Cu2MgSiSeS3 (space group Cm), electrons by HSE06 + SOC -> Seebeck coefficient α for a doping density of 1e+18/cm³ at 600 K -414 μV/K, Seebeck coefficient α for a doping density of 1e+19/cm³ at 600 K -225 μV/K, Seebeck coefficient α for a doping density of 1e+20/cm³ at 600 K -97 μV/K